Simulation summary

When AgNCO (P-1, no. 2) is calculated with rev-vdW-DF2, the total energy with respect to the Cmcm-ordered phase is 9.031 meV per atom.